Computed values

According to PBEsol on HSE06 geometries, a Ti–C defect pair (Ti_Hf–C_O) in baddeleyite-type HfO₂ (charge -1, spin 1/2, on the O site with 4 Hf at a mean 2.20 Å, about C1 symmetry, nucleus: Ti with 6 O at 1.93 to 2.36 Å and 1 C at 1.98 Å, part of the defect, 1.98 Å from the atom with the most spin) (remark: transition-metal guests' couplings missed their lab check; this charge is never the stable one; the orbital term is left out, and may be large) has a dipolar hyperfine constant T for ⁴⁷Ti (A∥ = a_iso + 2T) of -0.80 MHz.